Computed values

the gas-phase ion-pair formation e⁻ + NbMe5 → NbMe4⁺ + CH3⁻ + e⁻ | r²SCAN-D4//ωB97X-D3(BJ) (remark: not checked against measurements) | 0 K thermochemical limit for the reaction 7.96 eV
the gas-phase dissociative ionization e⁻ + TiPhCl3 → TiPhCl2⁺ (rearranged) + Cl + 2 e⁻ | r²SCAN-D4//ωB97X-D3(BJ) (remark: not checked against measurements) | 0 K thermochemical limit for the reaction 11.68 eV
electron-induced heterolytic dissociation Sb(CF3)2 → Sb(CF3)⁻ + CF3⁺ in the gas phase | r²SCAN-D4//ωB97X-D3(BJ) (remark: not checked against measurements) | 0 K thermochemical limit for the reaction 9.38 eV
gas-phase dissociative electron attachment e⁻ + Zr(CH2SiMe3)Cl3 → Zr(CH2SiMe3)Cl2⁻ + Cl | ωB97M-V//ωB97X-D3(BJ) (remark: not checked against measurements; a ground state's spin is unsure) | 0 K thermochemical limit for the reaction 3.91 eV
the gas-phase dissociative ionization e⁻ + TeMe → Te + CH3⁺ + 2 e⁻ | CCSD(T)//ωB97X-D3(BJ) (remark: not checked against measurements) | 0 K thermochemical limit for the reaction 12.00 eV
gas-phase dissociative ionization e⁻ + TeCl(NMe2) → TeCl⁺ + NMe2 + 2 e⁻ | B2GP-PLYP-D3(BJ)//ωB97X-D3(BJ) (remark: not checked against measurements) | 0 K thermochemical limit for the reaction 10.82 eV
gas-phase ion-pair formation e⁻ + GeMe3(NH2) → GeMe2(NH2)⁺ + CH3⁻ + e⁻ | ωB97M-V//ωB97X-D3(BJ) (remark: not checked against measurements) | 0 K thermochemical limit for the reaction 9.19 eV
polar dissociation of an isolated HfOF2 molecule to HfOF⁺ and F⁻ by electron impact | ωB97M-V//ωB97X-D3(BJ) (remark: not checked against measurements) | 0 K thermochemical limit for the reaction 10.80 eV